Simulation summary

Q: What does r²SCAN+rVV10 give for C10H17(11-1) surface in P-1, No. 2?
A: The ionization potential (IP) is 5.1 eV.

Q: What does DFT-r2SCAN give for scandium zirconate (Sc4Zr3O12) in P-1, No. 2 (temperature: 300)?
A: The lattice contribution to the thermal conductivity at 300 K, maximized over direction (Boltzmann equation, r2SCAN functional) is 4.63 W/m·K, the κ_L (avg., isotopically pure, 300 K, r2SCAN-BTE) is 4.05 W/m·K, the 4-phonon to total scattering rate ratio for heat-carrying modes (phonon BTE, r2SCAN, 300 K) is 15.0 %, the phonon mean free path at 50% cumulative lattice thermal conductivity at 300 K (BTE, r2SCAN) is 27.5 nm, the r2SCAN-BTE κ_l ∥ a at 300 K is 4.04 W/m·K and the b-axis κ_l at T = 300 K obtained by solving the BTE with the r²SCAN functional is 4.01 W/m·K.

Task: estimate the DFT-r2SCAN result for Li4Al3NbO8 in P63/mmc, No. 194.
Answer: calculated band gap E_g 2.3 eV

Q: What does DFT-PBEsol give for Ti3AuN in Pm-3m, No. 221?
A: The calculated band gap E_g is 0.0 eV.